Computed values

According to r2SCAN+rVV10, monoclinic N6 Zn1 (C2) has a mass per unit volume of 2.62 g/cc, an E_compound − E_competing phases of 405 meV/atom and a cohesive energy of the solid of 4.00 eV/atom.
At the r2SCAN, against HSE06's band edges level, interstitial H in IrSiSe (P21/c) shows an E_C − E_D of 0.34 eV, an acceptor level above the VBM of 1.28 eV, a depth of the defect's deepest level from the nearer band edge of 0.34 eV and an E_f(H_i⁺, E_F = E_VBM) of 0.78 eV.